Relaxed structures from a DFT study of Al(CH3)3 adsorbed on Al-terminated Al3Ta(110) precovered with 17.9 Ta per nm²

They can include metastable forms and reference structures, such as a clean host or a free molecule. Learned potentials proposed many of the starting structures, and made any amorphous part.

A slab (Al67C3H9Ta43), relaxed in rev-vdW-DF2 with the first 48 atoms held:
122
Lattice="10.8783 0 0 -2.7196 12.8247 0 0 0 27.5" pbc="T T F"
Al 1.36 2.138 6
Al 4.079 2.138 6
Al 6.799 2.138 6
Al 9.518 2.138 6
Al -1.36 6.412 6
Al 1.36 6.412 6
Al 4.079 6.412 6
Al 6.799 6.412 6
Al -1.36 10.687 6
Al 1.36 10.687 6
Al 4.079 10.687 6
Al 6.799 10.687 6
Al 0 0 7.36
Ta 2.72 0 7.36
Al 5.439 0 7.36
Ta 8.159 0 7.36
Ta 0 4.275 7.36
Al 2.72 4.275 7.36
Ta 5.439 4.275 7.36
Al 8.159 4.275 7.36
Al 0 8.55 7.36
Ta 2.72 8.55 7.36
Al 5.439 8.55 7.36
Ta 8.159 8.55 7.36
Al 1.36 2.138 8.72
Al 4.079 2.138 8.72
Al 6.799 2.138 8.72
Al 9.518 2.138 8.72
Al -1.36 6.412 8.72
Al 1.36 6.412 8.72
Al 4.079 6.412 8.72
Al 6.799 6.412 8.72
Al -1.36 10.687 8.72
Al 1.36 10.687 8.72
Al 4.079 10.687 8.72
Al 6.799 10.687 8.72
Ta 0 0 10.079
Al 2.72 0 10.079
Ta 5.439 0 10.079
Al 8.159 0 10.079
Al 0 4.275 10.079
Ta 2.72 4.275 10.079
Al 5.439 4.275 10.079
Ta 8.159 4.275 10.079
Ta 0 8.55 10.079
Al 2.72 8.55 10.079
Ta 5.439 8.55 10.079
Al 8.159 8.55 10.079
Al 1.36 6.411 11.449
Al -1.359 10.677 11.407
Al 1.362 10.682 11.432
Al 4.08 10.696 11.448
Al 6.8 10.694 11.424
Al 1.364 2.15 11.527
Al 4.071 2.135 11.455
Al 6.802 2.144 11.462
Al 9.53 2.156 11.476
Al -1.357 6.402 11.455
Al 4.072 6.408 11.451
Al 6.793 6.401 11.45
Al 5.439 0.022 12.787
Ta 8.176 0.019 12.81
Al 0.016 0.053 12.761
Ta 0.01 4.308 12.839
Al 2.706 4.26 12.796
Ta 5.424 4.266 12.824
Al 8.167 4.284 12.826
Al -0.002 8.524 12.764
Al 5.434 8.544 12.769
Ta 8.147 8.539 12.754
Ta 2.726 8.56 12.785
Ta 0 12.782 12.758
Al -1.387 10.618 14.097
Al 1.404 10.637 14.145
Al 6.741 10.66 14.13
Al 3.989 2.123 14.184
Al 6.798 2.158 14.232
Al 4.102 6.441 14.208
Al 6.776 6.415 14.221
Al 9.484 6.444 14.229
Al 1.36 6.458 14.216
Al 4.077 10.703 14.209
Al 9.604 2.179 14.268
Al 1.353 2.123 15.159
Ta 8.117 12.629 15.424
Ta 5.475 0.012 15.518
Ta 2.752 4.405 15.504
Ta 0.01 8.591 15.485
Ta 5.393 8.595 15.473
Ta 0.016 12.566 15.536
Ta 8.096 4.315 15.561
Ta 8.088 8.628 15.602
Ta 8.135 0.058 15.69
Ta 5.439 4.202 15.74
Ta -0.041 4.468 15.75
Ta 2.726 8.553 15.685
Ta 3.788 2.026 16.92
Ta 9.966 1.97 17.05
Ta 3.974 6.396 17.042
Ta 4.056 10.727 17.049
Ta 6.797 10.779 17.031
Ta 6.759 2.078 17.053
Ta 6.712 6.508 17.053
Ta 1.205 6.566 17.138
Ta -1.372 10.484 17.113
Ta 1.355 10.655 17.072
Ta 9.32 6.716 17.168
Ta 1.437 0.582 17.7
Ta 1.437 3.281 17.807
Al 9.887 4.343 18.371
H 8.527 1.738 18.656
C 8.611 2.824 19.035
H 7.587 3.275 18.951
C 7.768 6.882 19.071
H 7.115 7.745 19.317
H 8.784 7.242 19.377
C 0.632 4.341 19.787
H 7.529 6.063 19.771
H 1.461 3.584 19.965
H 1.077 5.337 19.958
H 8.778 2.626 20.109
H -0.021 4.14 20.656

A slab (Al67C3H9Ta43), relaxed in rev-vdW-DF2 with the first 48 atoms held:
122
Lattice="10.8783 0 0 -2.7196 12.8247 0 0 0 27.5" pbc="T T F"
Al 1.36 2.138 6
Al 4.079 2.138 6
Al 6.799 2.138 6
Al 9.518 2.138 6
Al -1.36 6.412 6
Al 1.36 6.412 6
Al 4.079 6.412 6
Al 6.799 6.412 6
Al -1.36 10.687 6
Al 1.36 10.687 6
Al 4.079 10.687 6
Al 6.799 10.687 6
Al 0 0 7.36
Ta 2.72 0 7.36
Al 5.439 0 7.36
Ta 8.159 0 7.36
Ta 0 4.275 7.36
Al 2.72 4.275 7.36
Ta 5.439 4.275 7.36
Al 8.159 4.275 7.36
Al 0 8.55 7.36
Ta 2.72 8.55 7.36
Al 5.439 8.55 7.36
Ta 8.159 8.55 7.36
Al 1.36 2.138 8.72
Al 4.079 2.138 8.72
Al 6.799 2.138 8.72
Al 9.518 2.138 8.72
Al -1.36 6.412 8.72
Al 1.36 6.412 8.72
Al 4.079 6.412 8.72
Al 6.799 6.412 8.72
Al -1.36 10.687 8.72
Al 1.36 10.687 8.72
Al 4.079 10.687 8.72
Al 6.799 10.687 8.72
Ta 0 0 10.079
Al 2.72 0 10.079
Ta 5.439 0 10.079
Al 8.159 0 10.079
Al 0 4.275 10.079
Ta 2.72 4.275 10.079
Al 5.439 4.275 10.079
Ta 8.159 4.275 10.079
Ta 0 8.55 10.079
Al 2.72 8.55 10.079
Ta 5.439 8.55 10.079
Al 8.159 8.55 10.079
Al 1.36 6.41 11.444
Al 4.075 6.408 11.441
Al -1.361 10.68 11.413
Al 1.36 10.689 11.426
Al 4.083 10.697 11.449
Al 6.803 10.692 11.435
Al 1.364 2.15 11.53
Al 4.069 2.135 11.461
Al 6.801 2.139 11.456
Al 9.533 2.154 11.472
Al -1.357 6.404 11.456
Al 6.796 6.405 11.451
Al 0 8.535 12.749
Al 5.44 0.021 12.789
Ta 8.179 0.014 12.807
Al 0.016 0.054 12.765
Ta 0.011 4.309 12.841
Al 2.708 4.261 12.812
Ta 5.426 4.266 12.814
Al 8.169 4.274 12.804
Al 5.44 8.543 12.776
Ta 8.15 8.536 12.777
Ta 2.727 8.565 12.771
Ta 0 12.785 12.766
Al -1.41 10.627 14.111
Al 1.408 10.66 14.133
Al 3.969 2.126 14.2
Al 6.783 2.136 14.215
Al 4.102 6.436 14.182
Al 6.78 6.404 14.224
Al 9.481 6.441 14.217
Al 1.348 6.461 14.197
Al 6.756 10.642 14.157
Al 4.084 10.705 14.21
Al 9.608 2.179 14.251
Al 1.345 2.147 15.2
Ta 0.013 8.639 15.444
Ta 8.104 12.655 15.436
Ta 5.451 0.007 15.523
Ta 8.077 4.263 15.508
Ta 2.721 4.447 15.541
Ta 5.421 8.564 15.488
Ta 2.755 8.527 15.646
Ta -0.01 12.562 15.556
Ta 8.122 0.043 15.682
Ta 5.424 4.201 15.716
Ta 8.116 8.557 15.673
Ta -0.069 4.48 15.774
Ta 3.739 2.07 16.934
Ta 9.91 1.998 17.041
Ta 6.738 2.093 17.038
Ta 4.141 6.495 17.046
Ta 4.064 10.701 17.046
Ta 6.817 10.782 17.034
Ta 6.78 6.334 17.059
Ta -1.351 6.678 17.104
Ta 1.285 6.704 17.106
Ta -1.372 10.506 17.128
Ta 1.381 10.612 17.059
Ta 1.397 0.634 17.714
Ta 1.35 3.339 17.841
Al 9.72 4.303 18.479
H 8.423 1.627 18.645
C 8.482 2.702 19.028
H 7.442 3.133 18.974
H 7.404 5.716 19.176
C 8.519 5.913 19.207
H 8.672 7.026 19.193
C 0.43 4.304 19.907
H 1.424 3.785 20.006
H 8.661 2.505 20.101
H 0.636 5.355 20.171
H 8.741 5.695 20.271
H -0.131 3.848 20.744

A slab (Al67C3H9Ta43), relaxed in rev-vdW-DF2 with the first 48 atoms held:
122
Lattice="10.8783 0 0 -2.7196 12.8247 0 0 0 27.5" pbc="T T F"
Al 1.36 2.138 6
Al 4.079 2.138 6
Al 6.799 2.138 6
Al 9.518 2.138 6
Al -1.36 6.412 6
Al 1.36 6.412 6
Al 4.079 6.412 6
Al 6.799 6.412 6
Al -1.36 10.687 6
Al 1.36 10.687 6
Al 4.079 10.687 6
Al 6.799 10.687 6
Al 0 0 7.36
Ta 2.72 0 7.36
Al 5.439 0 7.36
Ta 8.159 0 7.36
Ta 0 4.275 7.36
Al 2.72 4.275 7.36
Ta 5.439 4.275 7.36
Al 8.159 4.275 7.36
Al 0 8.55 7.36
Ta 2.72 8.55 7.36
Al 5.439 8.55 7.36
Ta 8.159 8.55 7.36
Al 1.36 2.138 8.72
Al 4.079 2.138 8.72
Al 6.799 2.138 8.72
Al 9.518 2.138 8.72
Al -1.36 6.412 8.72
Al 1.36 6.412 8.72
Al 4.079 6.412 8.72
Al 6.799 6.412 8.72
Al -1.36 10.687 8.72
Al 1.36 10.687 8.72
Al 4.079 10.687 8.72
Al 6.799 10.687 8.72
Ta 0 0 10.079
Al 2.72 0 10.079
Ta 5.439 0 10.079
Al 8.159 0 10.079
Al 0 4.275 10.079
Ta 2.72 4.275 10.079
Al 5.439 4.275 10.079
Ta 8.159 4.275 10.079
Ta 0 8.55 10.079
Al 2.72 8.55 10.079
Ta 5.439 8.55 10.079
Al 8.159 8.55 10.079
Al -1.359 6.412 11.445
Al 1.361 6.42 11.432
Al 4.078 6.41 11.444
Al -1.36 10.676 11.428
Al 1.358 10.688 11.444
Al 6.801 10.687 11.441
Al 1.359 2.142 11.526
Al 4.068 2.132 11.459
Al 6.799 2.135 11.451
Al 9.529 2.146 11.451
Al 6.795 6.406 11.456
Al 4.083 10.695 11.454
Al 0.012 0.015 12.759
Al 5.431 0.002 12.805
Ta 8.177 0.011 12.813
Ta 0.007 4.315 12.782
Al 2.707 4.254 12.791
Ta 5.423 4.265 12.816
Al 8.164 4.263 12.789
Al 0.004 8.547 12.773
Al 5.436 8.549 12.788
Ta 8.152 8.534 12.78
Ta 2.726 8.565 12.771
Ta -0.011 12.788 12.776
Al 3.993 2.12 14.194
Al 6.782 2.135 14.195
Al 9.622 2.166 14.178
Al 6.796 6.397 14.233
Al 9.475 6.444 14.186
Al 1.386 6.483 14.175
Al 4.113 6.459 14.191
Al -1.38 10.625 14.16
Al 1.391 10.639 14.19
Al 4.093 10.702 14.233
Al 6.758 10.652 14.183
Al 1.371 2.15 15.139
Ta 8.122 12.695 15.433
Ta 5.479 0.026 15.536
Ta 8.118 4.209 15.496
Ta 2.762 4.428 15.496
Ta -0.02 8.542 15.5
Ta 5.442 8.557 15.511
Ta -0.009 4.489 15.609
Ta 0.011 12.618 15.585
Ta 8.155 0.134 15.722
Ta 5.448 4.223 15.726
Ta 2.747 8.56 15.709
Ta 8.129 8.582 15.672
Ta 3.71 2.143 16.937
Ta 9.914 2.112 16.937
Ta 6.737 2.104 17.033
Ta 6.905 6.305 17.026
Ta 6.809 10.792 17.035
Ta 4.129 6.462 17.094
Ta 9.504 6.465 17.052
Ta -1.335 10.576 17.109
Ta 1.375 10.627 17.115
Ta 4.096 10.731 17.082
Ta 1.366 6.593 17.246
Ta 1.375 0.764 17.707
Ta 1.353 3.505 17.721
Al 2.93 8.479 18.507
H 5.025 6.531 19.078
H 0.508 6.904 19.181
C 2.892 10.598 19.244
H 3.679 11.383 19.332
H 1.922 11.143 19.375
C 4.452 7.444 19.454
C 1.293 7.666 19.511
H 5.268 8.149 19.677
H 0.65 8.518 19.784
H 2.988 10.04 20.198
H 4.027 7.071 20.402
H 1.695 7.211 20.432

A slab (Al67C3H9Ta43), relaxed in rev-vdW-DF2 with the first 48 atoms held:
122
Lattice="10.8783 0 0 -2.7196 12.8247 0 0 0 27.5" pbc="T T F"
Al 1.36 2.138 6
Al 4.079 2.138 6
Al 6.799 2.138 6
Al 9.518 2.138 6
Al -1.36 6.412 6
Al 1.36 6.412 6
Al 4.079 6.412 6
Al 6.799 6.412 6
Al -1.36 10.687 6
Al 1.36 10.687 6
Al 4.079 10.687 6
Al 6.799 10.687 6
Al 0 0 7.36
Ta 2.72 0 7.36
Al 5.439 0 7.36
Ta 8.159 0 7.36
Ta 0 4.275 7.36
Al 2.72 4.275 7.36
Ta 5.439 4.275 7.36
Al 8.159 4.275 7.36
Al 0 8.55 7.36
Ta 2.72 8.55 7.36
Al 5.439 8.55 7.36
Ta 8.159 8.55 7.36
Al 1.36 2.138 8.72
Al 4.079 2.138 8.72
Al 6.799 2.138 8.72
Al 9.518 2.138 8.72
Al -1.36 6.412 8.72
Al 1.36 6.412 8.72
Al 4.079 6.412 8.72
Al 6.799 6.412 8.72
Al -1.36 10.687 8.72
Al 1.36 10.687 8.72
Al 4.079 10.687 8.72
Al 6.799 10.687 8.72
Ta 0 0 10.079
Al 2.72 0 10.079
Ta 5.439 0 10.079
Al 8.159 0 10.079
Al 0 4.275 10.079
Ta 2.72 4.275 10.079
Al 5.439 4.275 10.079
Ta 8.159 4.275 10.079
Ta 0 8.55 10.079
Al 2.72 8.55 10.079
Ta 5.439 8.55 10.079
Al 8.159 8.55 10.079
Al 1.359 6.406 11.446
Al 4.074 6.405 11.446
Al 6.796 6.406 11.447
Al -1.357 10.681 11.412
Al 1.361 10.685 11.435
Al 4.083 10.694 11.444
Al 6.803 10.693 11.425
Al 1.359 2.148 11.533
Al 4.066 2.132 11.465
Al 6.802 2.14 11.461
Al 9.532 2.152 11.476
Al -1.357 6.404 11.457
Al 0.016 0.041 12.758
Al 5.44 0.019 12.786
Ta 8.178 0.011 12.805
Al 2.705 4.245 12.799
Ta 5.424 4.268 12.816
Al 8.163 4.277 12.805
Al 0.002 8.529 12.761
Al 5.437 8.544 12.769
Ta 8.151 8.546 12.759
Ta 2.729 8.554 12.779
Ta -0.001 12.787 12.777
Ta 0.002 4.311 12.853
Al -1.358 10.631 14.11
Al 6.762 10.658 14.139
Al 3.991 2.11 14.228
Al 6.802 2.139 14.234
Al 1.363 6.443 14.203
Al 4.109 6.439 14.195
Al 6.787 6.43 14.213
Al 9.489 6.444 14.227
Al 1.421 10.646 14.152
Al 4.089 10.688 14.195
Al 9.588 2.176 14.252
Al 1.355 2.133 15.18
Ta 8.161 12.633 15.428
Ta 8.085 4.32 15.546
Ta 2.744 4.41 15.509
Ta 0.033 8.59 15.478
Ta 5.433 8.577 15.48
Ta 2.777 12.818 15.49
Ta 8.123 8.629 15.615
Ta 0.057 12.578 15.587
Ta 5.434 4.234 15.683
Ta 2.764 8.529 15.666
Ta 5.422 12.808 15.695
Ta -0.046 4.485 15.799
Ta 9.956 1.864 16.958
Ta 3.783 2.106 17.021
Ta 4.066 10.719 17.043
Ta 6.822 2.138 17.069
Ta 4.038 6.356 17.051
Ta 6.815 6.49 17.079
Ta 1.317 6.599 17.142
Ta -1.341 10.507 17.124
Ta 1.395 10.579 17.067
Ta 6.855 10.783 17.053
Ta 9.445 6.731 17.15
Ta 1.476 0.635 17.738
Ta 1.36 3.359 17.782
Al 8.977 4.087 18.155
C 5.401 1.966 18.814
C 7.889 6.999 19.058
H 5.792 1.022 19.241
H 4.33 1.984 19.174
H 7.419 7.976 19.27
H 5.856 2.826 19.35
H 8.958 7.15 19.371
H 7.512 6.26 19.786
C 8.913 4.046 20.155
H 9.362 3.106 20.512
H 7.872 4.077 20.517
H 9.458 4.884 20.617

A slab (Al67C3H9Ta43), relaxed in rev-vdW-DF2 with the first 48 atoms held:
122
Lattice="10.8783 0 0 -2.7196 12.8247 0 0 0 27.5" pbc="T T F"
Al 1.36 2.138 6
Al 4.079 2.138 6
Al 6.799 2.138 6
Al 9.518 2.138 6
Al -1.36 6.412 6
Al 1.36 6.412 6
Al 4.079 6.412 6
Al 6.799 6.412 6
Al -1.36 10.687 6
Al 1.36 10.687 6
Al 4.079 10.687 6
Al 6.799 10.687 6
Al 0 0 7.36
Ta 2.72 0 7.36
Al 5.439 0 7.36
Ta 8.159 0 7.36
Ta 0 4.275 7.36
Al 2.72 4.275 7.36
Ta 5.439 4.275 7.36
Al 8.159 4.275 7.36
Al 0 8.55 7.36
Ta 2.72 8.55 7.36
Al 5.439 8.55 7.36
Ta 8.159 8.55 7.36
Al 1.36 2.138 8.72
Al 4.079 2.138 8.72
Al 6.799 2.138 8.72
Al 9.518 2.138 8.72
Al -1.36 6.412 8.72
Al 1.36 6.412 8.72
Al 4.079 6.412 8.72
Al 6.799 6.412 8.72
Al -1.36 10.687 8.72
Al 1.36 10.687 8.72
Al 4.079 10.687 8.72
Al 6.799 10.687 8.72
Ta 0 0 10.079
Al 2.72 0 10.079
Ta 5.439 0 10.079
Al 8.159 0 10.079
Al 0 4.275 10.079
Ta 2.72 4.275 10.079
Al 5.439 4.275 10.079
Ta 8.159 4.275 10.079
Ta 0 8.55 10.079
Al 2.72 8.55 10.079
Ta 5.439 8.55 10.079
Al 8.159 8.55 10.079
Al 9.529 2.147 11.448
Al -1.358 6.412 11.442
Al 1.361 6.421 11.422
Al 4.08 6.411 11.439
Al -1.359 10.677 11.433
Al 1.358 10.691 11.448
Al 6.801 10.683 11.442
Al 1.358 2.135 11.53
Al 4.067 2.127 11.457
Al 6.796 2.141 11.459
Al 6.797 6.405 11.462
Al 4.082 10.693 11.451
Al 0.004 0.004 12.765
Al 5.432 0.009 12.8
Ta 8.17 0.007 12.787
Al 2.711 4.246 12.766
Ta 0.012 4.32 12.787
Ta 5.423 4.263 12.823
Al 8.164 4.268 12.809
Ta 8.154 8.537 12.792
Al 0.003 8.552 12.765
Ta 2.73 8.568 12.773
Al 5.444 8.557 12.794
Ta -0.012 12.787 12.791
Al 1.412 6.484 14.142
Al 4.008 2.117 14.199
Al 6.801 2.142 14.229
Al 9.618 2.153 14.159
Al 6.803 6.396 14.247
Al 9.475 6.448 14.176
Al 4.139 6.461 14.171
Al -1.374 10.621 14.176
Al 1.387 10.645 14.196
Al 4.093 10.698 14.232
Al 6.764 10.655 14.202
Al 1.376 2.171 15.13
Ta 2.815 4.428 15.439
Ta 5.478 0.03 15.527
Ta 8.142 4.238 15.545
Ta -0.006 8.514 15.488
Ta 5.459 8.546 15.527
Ta 8.152 12.694 15.45
Ta 0.044 4.564 15.605
Ta 0.011 12.627 15.618
Ta 8.165 0.074 15.673
Ta 2.763 8.547 15.665
Ta 8.123 8.572 15.708
Ta 5.489 4.223 15.751
Ta 3.723 2.181 16.933
Ta 9.951 2.174 16.887
Ta 4.07 6.357 17.043
Ta 6.797 2.034 17.146
Ta 6.853 6.353 17.088
Ta -1.371 6.492 17.081
Ta 1.394 6.574 17.135
Ta -1.344 10.538 17.102
Ta 1.379 10.56 17.08
Ta 4.028 10.731 17.084
Ta 6.801 10.78 17.127
Ta 1.342 0.827 17.712
Ta 1.388 3.562 17.714
Al 8.532 0.307 18.405
C 2.786 10.624 19.04
H 1.752 10.278 19.317
H 6.927 10.588 19.348
H 6.564 2.338 19.357
C 7.024 1.323 19.503
H 3.415 9.832 19.494
C 6.33 11.511 19.596
H 2.918 11.556 19.615
H 6.201 0.668 19.828
H 5.434 11.149 20.126
H 6.989 11.991 20.338
H 7.67 1.518 20.379
